Computed values

HfSi2C3 [P3m1] by SevenNet-0 (machine-learned potential) => G_VRH 61.14 GPa, Hill-averaged Young's modulus 166.2 GPa, elastic modulus C11 328.0 GPa, elastic modulus C12 137.3 GPa, elastic modulus C13 120.2 GPa, elastic modulus C33 361.3 GPa
AuAlClBr3, selenium incorporated on the bromine sublattice (site 2 of 3) in a sheet, 1 in 18 by HSEsol => calculated widest gap in the density of states around E_F 2.560 eV, calculated E_LUMO − E_HOMO 1.776 eV, M_tot per cell 1 μ_B, largest on-site spin moment 0.435 μ_B
Sn4SO2Se3Te2 [Pm] by DFT-r2SCAN => calculated band-gap energy 0.0 eV
LaNiP [P63/mmc, no. 194] by PBEsol+DMFT => largest screened d-shell local moment in the paramagnetic phase 0.046 μ_B, instantaneous d-shell moment (maximum over sites) 0.998 μ_B
Ti2Nb [I4/mmm], (001) surface, 17.5 Å film by DFT-HSE06 => vacuum work function 3.3 eV
Zr5Ge4 [P63/mcm, no. 193], hafnium incorporated on the zirconium sublattice (7-fold site), 1 in 20 by DFT-HSE06 (remark: doubtful: it includes the strain energy of another functional's geometry) => energy of substitution 0.3 eV
Ru4FeGa5(110) slab [P4/mmm, no. 123], 8.4 Å film by DFT-r2SCAN => calculated band-gap energy 0.0 eV
ZnReF6(11-20) slab [R-3, no. 148], 5.2 Å film by DFT-HSE06 => largest on-site spin moment 1.661 μ_B
MgPd3P, (010) film, about 8 Å thick (on the ordered crystal's own axes), with Hg for the outermost Mg by DFT-HSE06 => calculated band-gap energy 0.0 eV
MoFe2Pt3 [P4/mmm, no. 123] by DFT-PBEsol => elastic modulus C13 180.0 GPa, elastic modulus C33 375.9 GPa, elastic modulus C44 145.6 GPa, largest on-site spin moment 2.931 μ_B, ν_VRH 0.279, longitudinal wave speed c_L in a polycrystal 5.163 km s⁻¹
MoReS4 [Pm, no. 6], sheet, 1 layer by optPBE-vdW (remark: doubtful: it includes the strain energy of another functional's geometry) => heat of formation -0.7 eV atom⁻¹
La2Te3MoO12 [Pnma], Sb substituting for Te (6-fold site), 1 in 12 by DFT-PBEsol (remark: doubtful: differences from other cells or methods may come from unequal k-meshes, smearings or other settings) => largest on-site spin moment 0.159 μ_B
Ni4AlGe [Pmc21, no. 26] by OFR2 => near-Fermi-level density of states (DOS, window half-width ≈ 0.4 eV) 0.536 states/eV per atom
PtCu(110) slab [Pmc21, no. 26], 11.4 Å film by optPBE-vdW (remark: doubtful: it includes the strain energy of another functional's geometry) => surface formation energy 1.8 J/m²
Al2B4SbPAs4 [Cm, no. 8] by DFT-HSE06 => bulk modulus B 109 GPa
KS [P-62m], P substituting for S (site 1 of 2), 1 in 18 by DFT-r2SCAN => a-axis length 8.526 Å, cell parameter along the c axis 5.860 Å, average distance from the dopant atom to the nearest neighboring atom 2.111 Å, volume change per atom 0.779 %